DFT results

Ti4C3O (space group #166), (11-20) facet, 4.6 Å film by MS0 (remark: doubtful: it includes the strain energy of another functional's geometry) → surface formation energy 3.38 J/m2
Nb2W (space group #139), (001) facet, 14.6 Å film by HSE03 (remark: doubtful: it includes the strain energy of another functional's geometry) → surface formation energy 2.61 J/m2
MgZrPtAg (space group #216), (110) facet, 9.3 Å film by HSE12s (remark: doubtful: it includes the strain energy of another functional's geometry) → surface formation energy 1.24 J/m2
Bi2OSF2 (space group #26), (110) facet, 6.9 Å film by r2SCAN meta-GGA → surface formation energy 0.32 J/m2
Cu3Al4 (space group #166), (11-20) facet, 5.6 Å film by DFT (PBEsol) → surface formation energy 1.31 J/m2
MgZn2WN4 (space group #121), (100) facet, 9.4 Å film by PET-OMat-S (machine-learned potential) → surface formation energy 2.04 J/m2
MgGa (space group P-6m2), (11-20) surface, 9.5 Å film by PET-OMAD-S (machine-learned potential) → surface formation energy 0.66 J/m2
CrFeSb4 (space group #10), (110) facet, 8.3 Å film by r2SCAN meta-GGA → surface formation energy 0.60 J/m2
TiCo2Al3 (space group #123), (110) facet, 7.9 Å film by MACE-MPA-0 (machine-learned potential) → surface formation energy 1.89 J/m2
MgTiAu4 (space group #123), (110) facet, 7.2 Å film by HSE12s (remark: doubtful: it includes the strain energy of another functional's geometry) → surface formation energy 1.10 J/m2
ZrTi2V2N5 (space group #139), (001) facet, 10.6 Å film by r2SCAN meta-GGA → surface formation energy 1.31 J/m2
NiSn4 (space group P4/nbm), (100) surface, 9.4 Å film by DFT (PBEsol) → surface formation energy 0.80 J/m2
TaMo2C (space group #194), (11-20) facet, 4.5 Å film by r2SCAN meta-GGA → surface formation energy 2.90 J/m2
CsCl-type CaPd (space group Pm-3m), (110) surface, 9.8 Å film by DFT (PBEsol) → surface formation energy 0.80 J/m2
Ta3Mo (space group #139), (100) facet, 11.5 Å film by DFT (PBEsol) → surface formation energy 2.73 J/m2
Hf4MoPd (space group #123), (110) facet, 11.7 Å film by DFT (PBEsol) → surface formation energy 1.97 J/m2
Ta6WC7 (space group #12), (100) facet, 9.8 Å film by DFT (PBEsol) → surface formation energy 2.42 J/m2
CaPdIn2 (space group #63), (001) facet, 3.9 Å film by LDA (VWN) (remark: doubtful: it includes the strain energy of another functional's geometry) → surface formation energy 1.24 J/m2
ZrAuIn (space group #216), (110) facet, 11.3 Å film by r2SCAN meta-GGA → surface formation energy 1.79 J/m2
Sr2Ca2In2N (space group #141), (110) facet, 7.3 Å film by DFT (PBEsol) → surface formation energy 0.79 J/m2
CaGa2SiN4 (space group #121), (100) facet, 4.9 Å film by DFT-LDA (remark: doubtful: it includes the strain energy of another functional's geometry) → surface formation energy 2.34 J/m2
Y4ScAu5 (space group #123), (110) facet, 7.4 Å film by SevenNet-l3i5 (machine-learned potential) → surface formation energy 0.69 J/m2
Mg2Zn2S3Te (space group #8), (010) facet, 10.0 Å film by r2SCAN meta-GGA → surface formation energy 0.41 J/m2
HfMoN2 (space group Pnma), (010) surface, 7.5 Å film by PET-OMAD-S (machine-learned potential) → surface formation energy 2.32 J/m2